Simulation summary

DFT-r2SCAN run on zirconium ruthenium silicide (ZrRu2Si2) in I4/mmm, (001) slab (remark: on (001), next to Si and Zr) finished: Ea(H2(g) dissociative adsorption, r2SCAN) = 0.07 eV, ΔE‡_diss(H2*, r²SCAN) = 0.35 eV, ETS(H2 dissociation, r²SCAN) = 0.07 eV, final-state energy for H2 dissociation onto adjacent sites (r2SCAN) = -0.16 eV
HSE06 with spin-orbit coupling run on Be8Zn2PoTe9 in Cm finished: ΔEg (smallest vertical gap minus band gap, HSE06 with SOC) = 0.13 eV, SOC-induced band gap narrowing (HSE06) = 0.34 eV
DFT-PBEsol run on CsPaO3 in Pm-3m finished: bulk elastic modulus = 141 GPa
DFT-r2SCAN run on LiUO3 in R3c finished: shear modulus G = 59 GPa, E = 147 GPa
r²SCAN+rVV10 run on BiMg3Al5Te9 in P1 finished: calculated electronic band gap = 2.25 eV
DFT-r2SCAN run on NiCo2Nb2TiSi3 in Pnma, (001) slab, no spin finished: work function φ = 4.45 eV
r²SCAN+rVV10 run on Sc5SiTe5 in C2/m finished: atomic volume = 26.1 Å³ per atom
DFT-r2SCAN run on orthorhombic CrLaO3 finished: volumetric mass density = 6.76 g/cc, ΔE vs. competing phases = -128 meV atom⁻¹, cohesive energy (E_coh) = 6.37 eV per atom; vs experiment: density 6.74 g/cm³ (perovskite)
DFT-r2SCAN run on AlInSeS in C2/c finished: ΔHf = -0.87 eV per atom
DFT-r2SCAN run on rubidium titanium oxide (Rb2Ti6O13) in C2/m finished: atomic volume = 13.0 Å³ per atom
DD-r²SCANH with spin-orbit coupling run on TlCl3 in Pnnm finished: energy by which the lowest direct gap exceeds the band gap with the DD-r2SCANH functional = 0.03 eV
DFT-HSE06 run on LaSn2Se2I3 in Cmcm finished: calculated minimum vertical gap between the valence and conduction bands = 2.05 eV
DFT-r2SCAN run on calcium tin arsenide (Ca5Sn2As6) in P2/m finished: volumetric mass density = 4.37 g/cc, ΔE vs. competing phases = 10 meV atom⁻¹, cohesive energy (E_coh) = 3.65 eV per atom
r²SCAN+rVV10 run on MgPt3 in I4/mmm finished: bulk elastic modulus = 212 GPa
DFT-HSE06 run on niobium chloride (NbCl4) in I4/mmm finished: calculated minimum vertical gap between the valence and conduction bands = 1.41 eV
DFT-r2SCAN run on Pt2GeSi in Pmn21 (remark: −1.55 eV on another face) finished: E_ads of CO (r2SCAN) = -0.70 eV